r²SCAN run on Cu2Ga2SSe3 (C2) finished: VB1–VB2 splitting = 0.07 eV
r²SCAN run on Al5Mn3 (I4/mmm) finished: density of states at the Fermi level = 0.29 per eV per atom
r²SCAN run on AgInLaMg (F-43m) finished: ħω_p = 4.67 eV, root-mean-square Fermi velocity = 7.22 ×10⁵ m/s, product of resistivity and mean free path = 16.5 ×10⁻¹⁶ Ω m²
r²SCAN+U run on MgMoO6Ta (P42nm) finished: T_Curie = 3.7 K, magnetic transition temperature (MFA) = 5.4 K, asymptotic Curie temperature = 5.4 K, energy span of the magnon dispersion = 7.2 meV, stiffness constant D in the magnon dispersion E = Dq² = 12 meV Å², micromagnetic exchange constant = 0.05 pJ/m
r²SCAN+rVV10 run on Sn2H3CPO3Cl2 (P-1) finished: m*_DOS (electrons) = 2.4 m0, electron effective density of states (Nc) at room temperature = 9.4e+19 cm⁻³, CB1–CB2 separation = 0.28 eV, valence-band hole effective mass = 2.2 m0, hole density-of-states effective mass = 2.4 m0, N_v at room temperature = 9.3e+19 cm⁻³
r²SCAN run on PdPt3V12 (Pmmm) finished: vanadium 3d density of states at the Fermi energy per eV per vanadium atom = 1.15, palladium 4d density of states at the Fermi energy per eV per palladium atom = 0.44, platinum 5d density of states at the Fermi energy per eV per platinum atom = 0.38
r²SCAN+rVV10 run on Ba3GeO (I4/mcm) finished: distance to the convex hull = 9 meV atom⁻¹, E_coh = 4.27 eV/atom, ρ_calc = 5.47 g cm⁻³
r²SCAN+rVV10 run on C3H14FInN2O6P2 (P-1) finished: stiffness coefficient c24 = 0.0 GPa, stiffness coefficient c25 = -3.6 GPa, stiffness coefficient c26 = -0.8 GPa, stiffness coefficient c34 = -0.5 GPa, stiffness coefficient c35 = 0.6 GPa, stiffness coefficient c36 = -4.0 GPa
r²SCAN run on CrMn3Te4 (P-3m1) finished: absolute local spin moment on Mn including SOC = 4.35 μB, absolute local spin moment on Cr including SOC = 3.64 μB, net spin magnetic moment including spin–orbit interaction = 0.97 μB per formula unit
r²SCAN run on InLa2Sn (Amm2) finished: ħω_p = 2.50 eV, root-mean-square Fermi velocity = 3.85 ×10⁵ m/s, product of resistivity and mean free path = 33.2 ×10⁻¹⁶ Ω m², minimum plasma frequency = 1.76 eV, highest plasma frequency ω_p in any direction = 3.44 eV, electrical resistivity times electron mean free path (ρ·λ) for transport along the best axis = 18.0 ×10⁻¹⁶ Ω m²
r²SCAN run on PtPb2 (I4/mcm) finished: bulk resistivity times mean free path along the axis where the product is largest = 20.2 ×10⁻¹⁶ Ω m²
r²SCAN run on FeMn2Si (Pmmm) finished: manganese 3d density of states at the Fermi energy per eV per manganese atom = 0.48, iron 3d density of states at the Fermi energy per eV per iron atom = 0.56, silicon 3p density of states at the Fermi energy per eV per silicon atom = 0.18
r²SCAN run on LaMg4Zn8 (I4/mmm) finished: E_form = -0.23 eV/atom
r²SCAN run on Bi2RuZr6 (P-62m) finished: average atomic basin volume of zirconium from Bader analysis = 18.5 Å3, average atomic basin volume of ruthenium from Bader analysis = 27.6 Å3, average atomic basin volume of bismuth from Bader analysis = 32.4 Å3
r²SCAN run on Ag8CuZn2 (C2/m) finished: interband contribution to ε_2 at 3 eV = 3.9, interband contribution to ε_2 at 5 eV = 3.8
HSE06 run on SrRhCuSb2 (P4/nmm) finished: computed energy gap = 0.00 eV
r²SCAN run on Sr2Au3InGa4 (P-4m2) finished: bare conduction-electron plasma energy E_p = 5.20 eV, smallest eigenvalue of the unscreened plasma frequency tensor = 4.15 eV, lowest plasmon energy ħω_pl = 12.30 eV, plasmonic figure of merit −ε′/ε″ at 633 nm = 0.19, solar absorptance of an opaque sample = 34 %, visible transmittance T_vis at a film thickness of 10 nm = 25 %
r²SCAN run on B2CuPt2 (I4/mmm) finished: density of states at the Fermi level = 0.18 per eV per atom
r²SCAN+rVV10 run on C12H10CoN8 (P-1) finished: cobalt electric field gradient (V_zz) = 10.9 ×10²¹ V/m², Co quadrupolar asymmetry parameter η_Q = 0.39, absolute value of the nuclear quadrupole coupling constant of cobalt = 111 MHz, frequency of the uppermost Co NQR line = 23.4 MHz
HSE06 run on F8Ni2Sr (C2) finished: computed energy gap = 2.86 eV
HSE06 run on LiScCl4 (P2/m) finished: computed energy gap = 4.52 eV
r²SCAN run on Be2CaGe2 (P4/nmm) finished: E_form = -0.31 eV/atom
r²SCAN shifted to the HSE06 gap run on F8GdLaLi2 (I-4) finished: real part of the refractive index at 589 nm with the electric field perpendicular to c = 1.48, RI at 589 nm (along c) = 1.49
r²SCAN run on Ni (R-3m) finished: slope of ln(magnetic moment) vs. ln(volume) = 0.69, B = 212 GPa [measured: Ni (phase not stated): bulk modulus 187.2 GPa (single crystal, 80 K, cubic, derived from single-crystal elastic constants)]
r²SCAN shifted to the HSE06 gap run on Ga2TiO5 (Cmcm) finished: photon energy at which the direct absorption coefficient reaches 1 μm⁻¹ = 5.03 eV, computed onset energy in excess of the band gap E_g = 0.39 eV, photon energy at which the direct absorption coefficient reaches 10 μm⁻¹ = 5.14 eV, absorption coefficient at 589 nm from direct transitions = 0.00 per μm, ideal solar cell efficiency for a 0.5 μm thick absorber with direct absorption only = 0.0 %
r²SCAN run on LaRhIrSnP (P4/nmm) finished: phosphorus 3p density of states at the Fermi energy per eV per phosphorus atom = 0.24
r²SCAN run on Au7Ga4Y3 (C2/m) finished: average atomic basin volume of yttrium from Bader analysis = 15.7 Å3, average atomic basin volume of gold from Bader analysis = 23.5 Å3, average atomic basin volume of gallium from Bader analysis = 15.1 Å3
r²SCAN run on Co3Ga2Tb (P6/mmm) finished: average partial charge on terbium by Bader partitioning = 1.53 e, average partial charge on cobalt by Bader partitioning = -0.41 e, average partial charge on gallium by Bader partitioning = -0.14 e
r²SCAN run on AgFe4Zr (F-43m) finished: first-neighbor distance r(Fe–Fe) = 2.45 Å, shortest Zr–Fe bond length = 2.90 Å, shortest Fe–Ag bond length = 2.91 Å
r²SCAN+rVV10 run on SnTe3 (P4/nmm) finished: N(E_F) including spin-orbit coupling = 0.45 per eV per atom
r²SCAN run on CaLiN3U (P21/m) finished: E_form = -1.31 eV/atom
r²SCAN+rVV10 run on GeSe (I4/m) finished: shortest Ge–Se bond length = 2.53 Å